Computed values

elementary step SiI2CH3* + * → CH3* + SiI2* on Si-terminated Mo5Si3(110) | harmonic transition-state theory on RPBE//rev-vdW-DF2 | log10 of the forward rate constant in s⁻¹ (200 °C) 1.5 | log10 of the forward rate constant in s⁻¹ (300 °C) 3.5 | log10 of the forward rate constant in s⁻¹ (400 °C) 4.8 | log10 of the backward rate constant in s⁻¹ (300 °C, per site at unit coverages) 1.8
amorphous InGaZnO4 (cooled at 270 K/ps), O atom (bonded to 2 In and 2 Zn; 3.06 Å from the defect) at an O vacancy with one H 2.7 Å away (charge -1; as H on metal; the missing O was bonded to 1 In, 1 Ga and 1 Zn; the metals nearest to the vacant site are In at 1.3 Å, Ga at 1.6 Å, Zn at 2.7 Å, In at 3.1 Å and Ga at 3.4 Å) | r²SCAN (remark: not checked against measurements; a learned potential made the glass; metals trap two of the electrons, and in HSE06 such forms are almost never as stable as charge +1; without the cell's charged background, about 0.2 eV higher per unit of positive charge; with the core hole its sign may differ) | initial-state O 1s binding-energy shift (relative to its element's mean in the defect-free film) 0.41 eV | initial-state O 1s binding-energy shift (relative to the same atom without the defect) 0.35 eV
HfO2(-111) (monoclinic, clean surface), C atom (bonded to 3 H and Al, and to Hf of the surface) of intact adsorbed AlMe2(OiPr), surface coverage 0.76 nm⁻² | HSE06 ΔSCF on r2SCAN+rVV10 geometries (remark: not checked against measurements) | core-level C 1s binding-energy shift (relative to C bonded to 3 H and Al in gaseous AlMe2(OiPr)) -0.77 eV
an extra K atom in amorphous Ta40W35Si25, relaxed from the largest voids, mean over sites | RPBE on r2SCAN geometries (remark: the same calculation in r2SCAN missed its lab check; a learned potential made the glass; single hops understate the barrier to diffusion) | barrier of the easiest single hop 1.74 eV | solution energy at the easiest hop's saddle (against bulk K) 7.85 eV